{"compound": "SrAg8Ga4", "space_group": "P-1", "system": "In substituting for Ag (10-fold site), 1 in 16", "method": "LDA", "density of states within about 0.4 eV of the Fermi level [states/eV per atom]": 0.313}
{"compound": "La3Pt2CuIn3", "space_group": "P31m", "system": "substitutional Sr impurity at the La site (Sr(La)), 1 of 9 replaced", "method": "HISS", "density of states within about 0.4 eV of the Fermi level [states/eV per atom]": 0.439}
{"compound": "Ti2Ni2Al", "space_group": "P4/mbm", "system": "substitutional Ag impurity at the Ni site (Ag(Ni)), 1 of 12 replaced", "method": "PBEsol", "density of states within about 0.4 eV of the Fermi level [states/eV per atom]": 0.712}
{"compound": "ordered Sn0.1875Si0.3125Ge0.5", "space_group": "R3m", "system": "neutral Sn vacancy (V(Sn)) (site 1 of 3), 48 atoms per supercell", "method": "WC", "density of states within about 0.4 eV of the Fermi level [states/eV per atom]": 0.155}
{"compound": "PtPd4Se8", "space_group": "R-3m", "system": "Mo substituting for Pd (site 1 of 2), 25% Mo", "method": "PBEsol", "density of states within about 0.4 eV of the Fermi level [states/eV per atom]": 0.548}
{"compound": "NbMoS3Se", "space_group": "P1", "system": "substitutional Sb impurity at the Se site (Sb(Se)), 1 of 6 replaced", "method": "HSE06+D3(BJ)", "density of states within about 0.4 eV of the Fermi level [states/eV per atom]": 0.263}
{"compound": "Pt5NiGe3", "space_group": "Cm", "method": "r2SCAN+SOC", "density of states within about 0.4 eV of the Fermi level [states/eV per atom]": 0.278}
{"compound": "La16Sb4Se11S", "space_group": "Fmm2", "method": "HSE06", "density of states within about 0.4 eV of the Fermi level [states/eV per atom]": 0.461}
{"compound": "Mg12AuIn3", "space_group": "P4/mmm", "system": "neutral In vacancy (V(In)) (site 2 of 2), 32 atoms per supercell", "method": "r2SCAN", "density of states within about 0.4 eV of the Fermi level [states/eV per atom]": 0.394}
{"compound": "LaRuIn", "space_group": "P31m", "system": "neutral In on the Ru site (In(Ru)) (next to 6 In and 3 La), 27 atoms per supercell", "method": "r2SCAN+SOC", "density of states within about 0.4 eV of the Fermi level [states/eV per atom]": 0.677}
{"compound": "CaInB2O6", "space_group": "R-3", "method": "MS0", "density of states within about 0.4 eV of the Fermi level [states/eV per atom]": 0.420}
{"compound": "4H-BaRuO3", "space_group": "P63/mmc", "method": "PBEsol", "density of states within about 0.4 eV of the Fermi level [states/eV per atom]": 0.603}
{"compound": "Ti3InN", "space_group": "Cmmm", "system": "substitutional B impurity at the N site (B(N)), 1 of 6 replaced", "method": "WC", "density of states within about 0.4 eV of the Fermi level [states/eV per atom]": 0.687}
{"compound": "Pd3In", "space_group": "Pm-3m", "method": "BEEF-vdW", "density of states within about 0.4 eV of the Fermi level [states/eV per atom]": 0.739}
{"compound": "ScPdSn", "space_group": "P-62m", "method": "r2SCAN", "density of states within about 0.4 eV of the Fermi level [states/eV per atom]": 0.372}
{"compound": "PdCu4", "space_group": "C2/m", "method": "HSE12", "density of states within about 0.4 eV of the Fermi level [states/eV per atom]": 0.220}